| Crystal | Space group | Theory | Wavelength at the reflectance minimum [nm] | Reflectance R(λ_dip) [%] |
|---|---|---|---|---|
| Sc₄Rh₃Ir | I4/mmm | r²SCAN | 430 | 28 |